compound; system; theory; remark; +1/0 ionization level above the VBM of bixbyite In2O3 [eV]
complex of one oxygen vacancy and 2 additional hydrogen atoms near the boundary between an amorphous Al2O3 film and bixbyite-phase In2O3(001); a-Al2O3 side of interface 1, d = 0.1 Å; TASK; "one site in one model; a metastable level in HSE06; the same calculation in HSE06 missed its lab check"; 0.36